Simulation summary

Zn substituting for Hf near the a-HfO2/a-InGa3Zn2O8 interface, distance to interface 1 = 0.1 Å, in a-InGa3Zn2O8, O coordination number 6; HSE06 (remark: one site in one model; a metastable level; includes a wider rearrangement of the stack; involves a charge at which the stack's own anions bond to each other; not converged with the cell's size; this method missed its lab check); (+1/0) charge transition level above the VBM of amorphous InGa3Zn2O8 1.76 eV; thermodynamic transition level (+1/0), energy below the conduction band minimum of amorphous InGa3Zn2O8 1.10 eV; (+1/0) charge transition level above the VBM of amorphous HfO2 1.21 eV; thermodynamic transition level (+1/0), energy below the conduction band minimum of amorphous HfO2 4.35 eV
HF-modified α-quartz SiO2(0001) (initially bare, siloxane-bridged, 0.7 HF/nm²), recoil ejection of SiF from the surface, SiF launched as a whole along the outward normal, its Si having 3 bonds to surface O and lying 1.52 Å below the outermost atom, 1.44 nm² surface cell, T = 0 K; RPBE on r²SCAN geometries (remark: not checked against measurements); energy cost of removing a neutral SiF group with both fragment and surface held rigid 14.60 eV
β-Ga2O3, vacancy-hydrogen pair (V(Ga)–H(i)), Ga site with 4 O ligands, mean bond length 1.84 Å, net spin moment 1 μB when the charge is +1 and 2 μB when it is 0, metastable geometry at charge +1; r²SCAN (remark: may be a broken-symmetry spin state; one charge is never the lowest (negative U); the spin is unsure; the carrier's state changes on the way, so the curve is extrapolated; from an extrapolated curve; such barriers missed their lab check, and real ones can be far lower); classical electron trapping barrier from configuration-coordinate potential energy curves, defect charge +1 before capture 1.45 eV; nonradiative electron capture barrier in the Marcus approximation, charge state +1 before capture 1.23 eV
B interstitial at the coincidence interface between tetragonal MoSi2(110) and N-terminated TaN(0001) (WC structure), interfacial solute density of one atom per 0.71 nm², 4:9 surface cells in coincidence at 0.1°, TaN side strained by 2.8% and 2.5%; r²SCAN (remark: not checked against measurements; an idealized interface, with no sites tried inside the TaN); ΔE_seg for the preferred segregation site, vs an interstitial site in bulk MoSi2 (<0 = bound) -2.65 eV
In-Ga-Zn oxide (amorphous, 1:1:2 metal atomic ratio), metal with a share of the trapped electrons at an O vacancy (charge 0); LAK ΔSCF on r²SCAN geometries (remark: not checked against measurements; a learned potential made the glass; some sites include a lasting rearrangement of the glass); Ga 2p core-level shift (CLS) averaged over 22 Ga sites and referenced to the mean Ga binding energy in the defect-free film -0.36 eV; minimum Ga 2p core-level binding-energy shift over 22 Ga sites (relative to the Ga mean in the defect-free film) -0.80 eV; Ga 2p core-level shift (CLS) from the mean Ga 2p BE of the defect-free film, maximum across the 22 sites that are Ga 0.12 eV; dispersion (1 s.d.) of gallium 2p core-level shifts among the 22 such sites occupied by gallium 0.25 eV
Mo segregant at the N-terminated Cu(111)/TiN(111) coincidence interface, substitutional at the Cu site under greatest compression, 0.66 nm² per solute, 4:3 supercell matching, rotation 30°, in-plane strain in TiN of -2.4% and -2.4%; r²SCAN (remark: not checked against measurements; an idealized interface, with no sites tried inside the TiN; the two sides sheared, so it depends on the coverage); ΔE_seg (bulk Cu substitutional reference, negative = exothermic segregation) 0.45 eV
gas-phase protolysis NbCp(CO)4 + N2H4 → Nb(NH2NH)(CO)4 + CpH; PW6B95-D3(BJ)//ωB97X-D3(BJ) (remark: the same calculation in ωB97M-V missed its lab check on activation energies; the saddle lies below the separated products); 298 K activation enthalpy for the singlet channel measured from the separated-reactant asymptote 134.0 kJ/mol
a 2-atom Co cluster on bare bixbyite In2O3(111), lowest form found, including any reaction with the surface; r²SCAN+rVV10 (remark: this method missed its lab check; it reacts with the surface, and a lower structure may well be missing); cluster binding energy per atom vs. separated adatoms on the surface (positive = bound) 0.09 eV; cohesive energy per atom of the adsorbed cluster, including its bonding to the surface, vs. free atoms (positive = bound) 3.51 eV